Simulation summary

orthorhombic Mg₂Pd₅Al (space group Pbam), Pb(Mg), substitution level 1/8
functional: HSEsol
density of states N(E) averaged over approximately EF ± 0.4 eV: 0.182 states/eV per atom

Hf5NbN6 (space group R32), V substituting for Hf (site 2 of 2), 1 in 20
functional: HSE06
density of states N(E) averaged over approximately EF ± 0.4 eV: 0.240 states/eV per atom